Calculated properties

Q: What does HSE06 on r2SCAN geometries give for an O atom (bonded to 1 In and 2 Zn at 1.93 to 2.17 Å) in a-InGaZnO4 obtained at a quenching rate of 270 K ps⁻¹ (defect-free, quenched sample 4) (remark: such values missed their lab check; a learned potential made the glass)?
A: The ¹⁷O QCC (C_Q) is -3.31 MHz.